low-density amorphous InGaZnO4 (5.53 g/cm³), Zn atom (neighbours O at 1.90, 1.94 and 2.23 Å; H at 1.60 Å; nearest metal Zn at 2.84 Å; 1.6 Å from the defect) at interstitial H (charge -1; as H on metal; nearest metals Zn at 1.6 Å, Zn at 2.0 Å, Zn at 2.6 Å, Ga at 3.1 Å and Ga at 3.2 Å) / LAK ΔSCF on r2SCAN geometries (remark: not checked against measurements; a learned potential made the glass; usually not the lowest form at this charge; without the cell's charged background, about 0.2 eV higher per unit of positive charge) / Zn 2p XPS binding energy shift vs. the mean over Zn atoms in the defect-free film: -0.39 eV